DFT results

## V_O defect in the interface region of a-Al2O3 on a-InGa3Zn2O8, 0.3 Å into the amorphous InGa3Zn2O8 from interface 1, at a site bonded to 1 Al + 1 Ga + 1 Zn
HSE06 hybrid DFT results
remark: one site in one model; includes a wider rearrangement of the stack; not converged with the cell's size; a lower structure may be missing; this method missed its lab check
effective correlation energy U (charge +1): -1.56 eV

## gaseous Co(CO)(NO)(SMe2)⁺, doublet, cation of: carbonyl(dimethyl sulfide)(nitrosyl)cobalt
ωB97X-D3(BJ) results
Hirshfeld charge on the Co atom: 0.26 e
Hirshfeld charge on the carbonyl ligand: 0.19 e
Hirshfeld charge on the nitrosyl ligand: 0.15 e
Hirshfeld charge on the dimethyl sulfide ligand: 0.41 e
Hirshfeld spin population on the Co atom: 1.81
Hirshfeld spin population on the carbonyl ligand: 0.00

## amorphous InGaZnO4, O atom (bonded to 2 In, 1 Ga and 1 Zn; 3.14 Å from the defect) at an O vacancy (charge 0; the missing O was bonded to 2 In, 1 Ga and 1 Zn; nearest metals In at 2.0 Å, In at 2.1 Å, Ga at 2.4 Å, Zn at 2.4 Å and In at 3.2 Å)
r2SCAN meta-GGA results
remark: not checked against measurements; a learned potential made the glass; with the core hole its sign may differ
initial-state O 1s binding-energy shift (relative to its element's mean in the defect-free film): -0.10 eV
initial-state O 1s binding-energy shift (relative to the same atom without the defect): -0.13 eV

## rutile SnO2 [P42/mnm, tetragonal], oxygen self-interstitial (O_i), charge +1, spin 1/2, about C1 symmetry, nucleus: Sn with 7 O at 1.94 to 2.34 Å, 2.28 Å from the atom with the most spin
DD-PBE0 on HSE06 geometries results
net spin on the atom (in its Voronoi cell): -0.002 electrons

## 4H-SiC, cobalt at the carbon position (CoC), on the 2a site with 4 Si neighbours at a mean 1.89 Å
HSE06 hybrid DFT results
distance from the Co atom to its nearest neighbour, C (charge +2): 2.08 Å
displacement of the Co atom from the lattice site (charge +2): 1.37 Å
distance from the Co atom to its nearest neighbour, Si (charge +1): 2.07 Å
displacement of the Co atom from the lattice site (charge +1): 1.22 Å
distance from the Co atom to its nearest neighbour, C (charge 0): 2.06 Å
displacement of the Co atom from the lattice site (charge 0): 1.60 Å

## atomic F on Si-precovered Ir(211) (16.4 Si/nm²), 1.09 nm² cell
optB88-vdW//rev-vdW-DF2 results
remark: the same calculation in rev-vdW-DF2 missed its lab check on clean surfaces; the surface itself rearranges; the layer is metastable
adsorption energy (negative if bound): -5.61 eV
change in adsorption energy from the clean surface (positive if weaker): -1.39 eV

## gaseous CoCl2(AsH3)⁻, triplet, anion of: (arsine)dichlorocobalt
ωB97X-D3(BJ) results
Hirshfeld charge on the Co atom: -0.09 e
least positive Hirshfeld charge on one Cl atom: -0.48 e
most positive Hirshfeld charge on one Cl atom: -0.47 e
Hirshfeld charge on the arsine ligand: 0.04 e
Hirshfeld spin population on the Co atom: 1.90
lowest Hirshfeld spin population on one Cl atom: 0.04

## amorphous Al2O3 with 7.2 OH per nm², surface O atom (bonded to 3 Al, and to Hf of the adsorbate; 1.7 Å below the adsorbate-free surface's top heavy atom) beside intact adsorbed HfBr4, coverage 0.90 per nm²
PBEsol ΔSCF on r2SCAN+rVV10 geometries results
remark: its lab check passed, but had no case like this; one small patch, and a learned potential made the glass; the surface is metastable, as it has a lower form; a bond of the surface opens
core-level O 1s binding energy (from the vacuum level of the adsorbate-free surface, calibrated to one measured line): 535.99 eV
core-level O 1s binding-energy shift (relative to the substrate's own line): -0.05 eV